Crystal; Case; Theory; Remark; Result
amorphous SiO2 film surface with an areal OH density of 4.1/nm²; "reaction [C2F3O2]* + MoCl5 → Cl* + [C2F3O2]MoCl4 at a full inhibitor layer of CF3COOH (bound by CF3COOH + OH* → C2O2F3* + H2O; 3.4 per nm²), 1.45 nm² cell, gas at 10 Pa"; transition-state theory on r2SCAN+rVV10; "not checked against measurements; one patch of a glass that a learned potential made; the slab has a lower form; with estimated vibrations"; "Arrhenius activation energy at 400 °C, relative to the adsorbed state 1.92 eV; lg(A/s⁻¹) for the forward reaction of the adsorbed reactant, T = 400 °C 13.2; lg(k/s⁻¹) for the reaction starting from the adsorbed state, 400 °C -1.2; log10 of the rate constant of the reverse reaction in s⁻¹ at 400 °C 3.9; lg of the reactive collision probability at the surface at 400 °C -14.1"
amorphous Si3N4 film surface with NH2 and NH site densities of 4.3 and 4.3 nm⁻², respectively; "reaction [C4H7O2]* + Mo(CO)6 → [C4H7O2]Mo(CO)5* + CO at a full inhibitor layer of butanoic acid (bound by nPrCOOH + NH2* → C4H7O2* + NH3; 4.3 per nm²), less one molecule per cell,, 1.16 nm² cell, gas at 10 Pa"; transition-state theory on HSE06-D3(BJ)//r2SCAN+rVV10; "not checked against measurements; its edge-sharing tetrahedra may be unusually reactive; one patch of a glass that a learned potential made; the slab has a lower form; with estimated vibrations"; "Arrhenius activation energy at 250 °C, relative to the adsorbed state 1.43 eV; lg(k/s⁻¹) for the reaction starting from the adsorbed state, 250 °C -1.5; log10 of the rate constant of the reverse reaction in s⁻¹ at 250 °C 9.1; lg of the reactive collision probability at the surface at 250 °C -12.6"
bare W(110); "reaction Hf(OtBu)4 → C16H35HfO4* + H* (by C-H scission; Hf(OtBu)4 = tetrakis(tert-butoxo)hafnium), 1.48 nm² cell, gas at 10 Pa"; transition-state theory on optB88-vdW//r2SCAN+rVV10; r2SCAN+rVV10 missed its lab check on sticking probabilities; "Arrhenius activation energy at 250 °C, relative to the adsorbed state 0.41 eV; lg(k/s⁻¹) for the reaction starting from the adsorbed state, 250 °C 9.3; log10 of the rate constant of the reverse reaction in s⁻¹ at 250 °C 4.5; lg of the reactive collision probability at the surface at 250 °C 0.0"